Simulation summary

formula; space group; functional; remark; energy relative to the composition-weighted average of PbSe and SnSe in their Fm-3m forms [meV atom⁻¹]
SnPbSe2; P4/mmm, #123; PBE0; doubtful: it includes the strain energy of another functional's geometry; 36.89